Simulation summary

| Formula | System | Functional | Remark | Length of the new Mo-H bond in the product [Å] |
|---|---|---|---|---|
| methylated amorphous SiO2 (a model of SiOCH), with 2.8 Si-CH3 and 1.4 OH per nm², carrying the product of O-H* + Mo(C6H6)2 → O-Mo(C6H6)(C6H6·H)* | reaction Mo(C6H6)(C6H6·H)* + H2 → MoH(C6H6)* + C6H6·H2, 1.45 nm² of surface per supercell | r2SCAN+rVV10 | one patch of a glass that a learned potential made; the slab may have a lower form | 1.70 |